Calculated properties

* monoclinic InGaZnO4 (space group P2/m), N interstitial migration, with its cations ordered, path: the lowest for long-range travel along one line, charge +3: DFT-HSE06 (remark: a rival form or path lies close; not checked against measurements) lowest principal value of the saddle's elastic dipole less the ground state's orientation average (positive if it expands the crystal) -7.8 eV, middle principal value of the saddle's elastic dipole less the ground state's orientation average (positive if it expands the crystal) -7.0 eV, highest principal value of the saddle's elastic dipole less the ground state's orientation average (positive if it expands the crystal) 1.2 eV
* Cu (space group Fm-3m), O migration by the interstitial mechanism, path: the lowest for long-range travel: DFT-PBEsol (remark: this method missed its lab check) lowest principal value of the saddle's elastic dipole less the ground state's orientation average (positive if it expands the crystal) -4.4 eV, middle principal value of the saddle's elastic dipole less the ground state's orientation average (positive if it expands the crystal) 4.9 eV, highest principal value of the saddle's elastic dipole less the ground state's orientation average (positive if it expands the crystal) 4.9 eV
* theta-Al2O3, Li interstitial migration, path: the lowest for long-range travel along one line, charge +1: DFT-PBEsol (remark: not checked against measurements) lowest principal value of the saddle's elastic dipole less the ground state's orientation average (positive if it expands the crystal) -2.3 eV, middle principal value of the saddle's elastic dipole less the ground state's orientation average (positive if it expands the crystal) -0.5 eV, highest principal value of the saddle's elastic dipole less the ground state's orientation average (positive if it expands the crystal) 4.9 eV
* body-centered cubic Ta, migration of the Ru_Ta–Va_Ta pair, path: the lowest for long-range travel: DFT-PBEsol (remark: this method missed its lab check) lowest principal value of the saddle's elastic dipole less the ground state's orientation average (positive if it expands the crystal) 0.7 eV, middle principal value of the saddle's elastic dipole less the ground state's orientation average (positive if it expands the crystal) 2.8 eV, highest principal value of the saddle's elastic dipole less the ground state's orientation average (positive if it expands the crystal) 2.8 eV